Q: What does EAM (force field) give for a (101) slab of Fe5Pt3Pd2 [P4/mmm, No. 123] (slab thickness = 10.6 Å)?
A: The specific surface energy is 2.41 J/m^2.

Q: What does DFT-PBEsol give for W substituting for Cr in CrCo2Ni9 [P4/mmm] (1 in 4)?
A: The a-axis lattice constant is 3.480 Å, the lattice parameter c is 10.48 Å, the average bond length at the dopant site (12 nearest neighbors) is 2.488 Å and the ΔV/V (per-atom volumes) is 0.891 %.

Q: What does DFT (r2SCAN) give for Ge substituting for Al (site 1 of 3) in WAl5 [P6322] (1 in 40)?
A: The energy of substitution is 1.05 eV.

Task: estimate the hybrid DFT (HSE06) result for a W-for-Hg substitution (W_Hg) in tiemannite (HgSe) (on 1 of 16 sublattice sites) (remark: doubtful: it includes the strain energy of another functional's geometry).
Answer: energy of substitution 2.75 eV

Task: estimate the SCAN+rVV10 result for a (010) slab of Pb3SnS4 [P21/m, No. 11] (slab thickness = 6.2 Å) (remark: doubtful: it includes the strain energy of another functional's geometry).
Answer: specific surface energy 0.54 J/m^2

Task: estimate the DFT (r2SCAN) result for RuPtCuAl [Pmmm].
Answer: N(E) within ~0.4 eV of EF 0.699 states/eV per atom

Task: estimate the DFT (r2SCAN) result for a P-for-O substitution (P_O) (site 2 of 3) in CsLi2H3O3 [P21/m, No. 11] (P doping level: 8.33%).
Answer: calculated largest Eg near the Fermi energy 2.087 eV and calculated occupied-unoccupied gap 0.989 eV

Task: estimate the MACE-MPA-0 (machine-learned potential) result for Sn6SiO8 [F-43m, No. 216].
Answer: Hill-averaged shear modulus GH 11.02 GPa, modulus of elasticity (Hill average) 28.85 GPa, c11 32.31 GPa, c12 21.56 GPa, c44 17.76 GPa and polycrystalline Poisson's ratio ν (Hill average) 0.309

Task: estimate the r2SCAN+D3(BJ) result for an atomically thin sheet of Hf2VS4Se2 [C2/m, No. 12] (1-layer-thick film).
Answer: cleavage energy Ecl 0.37 J/m^2

Q: What does HISS give for a (110) slab of Ca4AgCuN2 [Amm2, No. 38] (slab thickness = 7.1 Å)?
A: The calculated energy gap is 0.00 eV.

Task: estimate the EAM (force field) result for Fe3Co2 [I4/mmm, No. 139].
Answer: bulk modulus B 184 GPa

Q: What does WC give for a (110) slab of B2 FeSi (slab thickness = 9.7 Å)?
A: The calculated energy gap is 0.00 eV.
Experiment gives bulk FeSi (B20 (ε), P213) a band gap of 0.05 eV.